Computed values

| Crystal | Symmetry | Functional | Shortest Cd nearest-neighbor distance [Å] |
|---|---|---|---|
| Cd2SeTe | Cm, #8 | DFT-PBEsol | 2.640 |